Computed values

When Y3CuSiS7 (P63) is calculated with DFT-r2SCAN, the position of the strongest infrared absorption band is 261 cm^-1, the intensity of the strongest IR band is 1557 km/mol, the infrared intensity sum is 5640 km/mol and the frequency of the highest polar LO mode is 573 cm^-1. We ran HSE06+SOC on holes in SbO2F (Cc) (remark: The holes are so heavy that they may hop rather than move in bands, which the calculation assumes) and found that its absolute Seebeck coefficient S(T = 300 K) at doping level N = 1e+18 cm⁻³ is 798 μV K⁻¹, its absolute Seebeck coefficient S(T = 300 K) at doping level N = 1e+19 cm⁻³ is 600 μV K⁻¹, its absolute Seebeck coefficient S(T = 300 K) at doping level N = 1e+20 cm⁻³ is 402 μV K⁻¹ and its absolute Seebeck coefficient S(T = 300 K) at doping level N = 1e+21 cm⁻³ is 214 μV K⁻¹. When ordered inverse spinel dimagnesium titanate is calculated with DFT-r2SCAN, the frequency of the most intense Raman mode is 729 cm^-1, the area % of the strongest Raman peak is 22, the scattering efficiency per unit path length and solid angle of the strongest Raman peak is 110 ×10⁻⁹ per cm per sr, the combined scattering efficiency of all Raman-active modes is 480 ×10⁻⁹ per cm per sr and the mean optical dielectric constant is 3.79. When the lithium neodymium titanium oxide LiNdTiO4 (P4/nmm) is calculated with DFT-r2SCAN, the mean onsite force constant of the lithium atoms is 66 N/m, the mean onsite force constant of the neodymium atoms is 219 N/m, the mean onsite force constant of the titanium atoms is 455 N/m and the mean onsite force constant of the oxygen atoms is 195 N/m. When Ga3O3(AsO4) (R3m) (absolute temperature 300 K) is calculated with DFT-r2SCAN, the lattice thermal conductivity along the a axis within a single 100 nm grain is 3.6 W m⁻¹ K⁻¹, the κL along b in a single 100 nm grain is 3.6 W m⁻¹ K⁻¹ and the c-axis lattice thermal conductivity of a single 100 nm grain is 3.5 W m⁻¹ K⁻¹. We ran DFT-r2SCAN on stannite Cu2HgGeS4 (I-42m) (remark: signs depend on the cell's orientation) and found that its piezoelectric stress constant (e14) is -0.50 C/m² and its piezoelectric stress constant (e36) is -0.13 C/m². When the magnesium zinc oxide MgZnO2 (Pna21) is calculated with DFT-r2SCAN, the static dielectric constant ε0 is 7.0. When holes in MgMoN2 (P63/mmc) is calculated with HSE06+SOC, the absolute Seebeck coefficient S(T = 600 K) at doping level N = 1e+18 cm⁻³ is 490 μV K⁻¹, the absolute Seebeck coefficient S(T = 600 K) at doping level N = 1e+19 cm⁻³ is 294 μV K⁻¹ and the absolute Seebeck coefficient S(T = 600 K) at doping level N = 1e+20 cm⁻³ is 123 μV K⁻¹. When electrons in Cu3PS4 (Pmn21) is calculated with HSE06+SOC, the maximum power factor per unit relaxation time (PF/τ) at 300 K is 20 ×10¹⁰ W/(m K² s), the maximum power factor per unit relaxation time (PF/τ) at 600 K is 41 ×10¹⁰ W/(m K² s) and the maximum power factor per unit relaxation time (PF/τ) at 900 K is 56 ×10¹⁰ W/(m K² s). When free carriers (electrons) in strontium tin selenide Sr5SnSe6 (C2/m) is calculated with HSE06+SOC, the absolute Seebeck coefficient S(T = 900 K) at doping level N = 1e+18 cm⁻³ is -630 μV K⁻¹, the absolute Seebeck coefficient S(T = 900 K) at doping level N = 1e+19 cm⁻³ is -432 μV K⁻¹, the absolute Seebeck coefficient S(T = 900 K) at doping level N = 1e+20 cm⁻³ is -238 μV K⁻¹ and the absolute Seebeck coefficient S(T = 900 K) at doping level N = 1e+21 cm⁻³ is -75 μV K⁻¹. When the titanium vanadium oxide TiV3O8 (Cc) is calculated with r2SCAN+U, the V/N is 11.6 A^3/atom. We ran PBEsol+U on the scandium vanadium oxide Sc2V3O8 (P-1) and found that its frequency of the highest polar LO mode is 770 cm^-1. We ran r2SCAN+rVV10 and r2SCAN on Ca3AlSb3 (Pnma) and found that its position of the strongest infrared absorption band is 187 cm^-1, its intensity of the strongest IR band is 511 km/mol, its infrared intensity sum is 2338 km/mol and its frequency of the highest polar LO mode is 305 cm^-1. We ran r2SCAN+SOC on holes in barium calcium bismuth oxide Ba3CaBi2O9 (P-3m1) (remark: The undoped crystal's own electrons and holes change the coefficient by 10 μV/K or more up to 10¹⁹ per cm³ at 600 K and up to 10²⁰ at 900 K, and the second set's often at heavier doping and lower temperature too. Those values, of which some even have their sign reversed, hang on the gap, and on giving electrons and holes the same relaxation time. r2SCAN usually makes a gap too narrow. HSE06 gives these bands a gap of 1.38 eV) and found that its maximum power factor per unit relaxation time (PF/τ) at 300 K is 29 ×10¹⁰ W/(m K² s), its maximum power factor per unit relaxation time (PF/τ) at 600 K is 46 ×10¹⁰ W/(m K² s) and its maximum power factor per unit relaxation time (PF/τ) at 900 K is 54 ×10¹⁰ W/(m K² s). We ran DFT-r2SCAN on Pr2Be2GeO7 (P-421m) and found that its slope of the CB edge energy vs. temperature at T = 300 K in a fixed cell is -0.37 meV/K, its fixed-lattice zero-point renormalisation of the conduction band edge is -234 meV and its fixed-lattice ΔE_CBM(300 K) is -290 meV. When electrons in Sr2LaSbO6 (P21/c) is calculated with r2SCAN+SOC, the absolute Seebeck coefficient S(T = 900 K) at doping level N = 1e+18 cm⁻³ is -677 μV K⁻¹, the absolute Seebeck coefficient S(T = 900 K) at doping level N = 1e+19 cm⁻³ is -480 μV K⁻¹, the absolute Seebeck coefficient S(T = 900 K) at doping level N = 1e+20 cm⁻³ is -290 μV K⁻¹ and the absolute Seebeck coefficient S(T = 900 K) at doping level N = 1e+21 cm⁻³ is -130 μV K⁻¹. When La3Ga3Al2SnO14 (P321) is calculated with DFT-r2SCAN (remark: signs depend on the cell's orientation), the piezoelectric stress constant (e11) is -0.33 C/m² and the piezoelectric stress constant (e14) is 0.20 C/m². When the yttrium bismuth selenide YBiSe3 (R3m) is calculated with r2SCAN+rVV10 and r2SCAN, the position of the strongest infrared absorption band is 105 cm^-1, the intensity of the strongest IR band is 719 km/mol, the infrared intensity sum is 1692 km/mol and the frequency of the highest polar LO mode is 228 cm^-1. When the lanthanum vanadium oxide La5V2O12 (C2) (absolute temperature 300 K) is calculated with r2SCAN+U, the size of cubic forces relative to harmonic forces in per cent for classical thermal motion is 15, the four-phonon scattering as a percentage of all scattering of heat-carrying phonons is 18 and the 100 × κC/(κP + κC) is 22. We ran DFT-r2SCAN on alpha-lithium aluminum hexafluoride (remark: signs depend on the cell's orientation) and found that its Pockels tensor component r23 is -0.23 pm/V, its Pockels tensor component r42 is -0.17 pm/V, its Pockels tensor component r33 is -0.06 pm/V, its Pockels tensor component r13 is -0.04 pm/V and its Pockels tensor component r51 is 0.03 pm/V. When the titanium platinum antimonide Ti3Pt4Sb4 (I-42m) is calculated with r2SCAN+SOC (remark: The undoped crystal's own electrons and holes change the coefficient by 10 μV/K or more up to 10¹⁹ per cm³ at 900 K, and the second set's often at heavier doping and lower temperature too. Those values hang on the gap, and on giving electrons and holes the same relaxation time. HSE06 gives these bands a gap of 1.37 eV), the Seebeck coefficient Sa of the undoped material at 600 K is 130 μV K⁻¹, the Seebeck coefficient Sa of the undoped material at 900 K is 102 μV K⁻¹, the Seebeck coefficient along c at zero doping and T = 600 K is -143 μV K⁻¹ and the Seebeck coefficient along c at zero doping and T = 900 K is 7 μV K⁻¹. When free carriers (electrons) in lutetium aluminum carbide LuAl3C3 (P63/mmc) is calculated with r2SCAN+SOC (remark: The undoped crystal's own electrons and holes change the coefficient by 10 μV/K or more up to 10¹⁹ per cm³ at 600 K and up to 10¹⁹ at 900 K, and the second set's often at heavier doping and lower temperature too. Those values hang on the gap, and on giving electrons and holes the same relaxation time. r2SCAN usually makes a gap too narrow. HSE06 gives these bands a gap of 0.70 eV), the absolute Seebeck coefficient S(T = 600 K) at doping level N = 1e+18 cm⁻³ is -140 μV K⁻¹, the absolute Seebeck coefficient S(T = 600 K) at doping level N = 1e+19 cm⁻³ is -316 μV K⁻¹, the absolute Seebeck coefficient S(T = 600 K) at doping level N = 1e+20 cm⁻³ is -183 μV K⁻¹ and the absolute Seebeck coefficient S(T = 600 K) at doping level N = 1e+21 cm⁻³ is -60 μV K⁻¹. When the yttrium rhodium silicide YRh2Si2 (I4/mmm) is calculated with DFT-r2SCAN, the phonon free energy at 50 K is 43 meV per atom, the phonon free energy at 100 K is 41 meV per atom, the phonon free energy at 200 K is 28 meV per atom, the phonon free energy at 298 K is 5 meV per atom, the phonon free energy at 600 K is -105 meV per atom and the phonon free energy at 1000 K is -310 meV per atom. When electrons in Ag2B2Se3S (C2) is calculated with HSE06+SOC, the maximum power factor per unit relaxation time (PF/τ) at 300 K is 4.6 ×10¹⁰ W/(m K² s), the maximum power factor per unit relaxation time (PF/τ) at 600 K is 19 ×10¹⁰ W/(m K² s) and the maximum power factor per unit relaxation time (PF/τ) at 900 K is 40 ×10¹⁰ W/(m K² s). When the rhodium tin telluride RhSnTe (P21/c) is calculated with DFT-r2SCAN, the static dielectric constant ε0 is 32.2. When the magnesium cadmium telluride MgCdTe2 (Amm2) is calculated with r2SCAN and r2SCAN+rVV10, the static dielectric constant ε0 is 8.5. We ran DFT-r2SCAN on ZnRuTeO6 (P42nm) and found that its phonon free energy at 50 K is 71 meV per atom, its phonon free energy at 100 K is 70 meV per atom, its phonon free energy at 200 K is 63 meV per atom, its phonon free energy at 298 K is 49 meV per atom, its phonon free energy at 600 K is -29 meV per atom and its phonon free energy at 1000 K is -188 meV per atom. When the magnesium 2p3/2 core state in wurtzite-derived Mg2SbN3 (Cmc21) is calculated with DFT-HSE06, the VBM-referenced binding energy (BE) is 47.28 eV. When electrons in Mg4TeSe2S (P-4m2) is calculated with HSE06+SOC, the absolute Seebeck coefficient S(T = 300 K) at doping level N = 1e+18 cm⁻³ is -303 μV K⁻¹, the absolute Seebeck coefficient S(T = 300 K) at doping level N = 1e+19 cm⁻³ is -128 μV K⁻¹ and the absolute Seebeck coefficient S(T = 300 K) at doping level N = 1e+20 cm⁻³ is -34 μV K⁻¹. We ran r2SCAN+rVV10 on CsNaS (P4/nmm) (at 300 K) and found that its lattice thermal conductivity along the a axis is 1.9 W m⁻¹ K⁻¹, its κL,b is 1.9 W m⁻¹ K⁻¹ and its lattice thermal conductivity along the c axis is 1.3 W m⁻¹ K⁻¹. We ran DFT-r2SCAN on K2ZrGe2O7 (C2/c) (absolute temperature 600 K) and found that its wavenumber below which modes carry 50% of the heat in a polycrystal with 100 nm grains is 65 cm^-1 and its wavenumber below which modes carry 90% of the heat in a polycrystal with 100 nm grains is 328 cm^-1. When holes in tungsten molybdenum oxide WMoO6 (R3m) is calculated with HSE06+SOC, the maximum power factor per unit relaxation time (PF/τ) at 300 K is 42 ×10¹⁰ W/(m K² s), the maximum power factor per unit relaxation time (PF/τ) at 600 K is 78 ×10¹⁰ W/(m K² s) and the maximum power factor per unit relaxation time (PF/τ) at 900 K is 100 ×10¹⁰ W/(m K² s).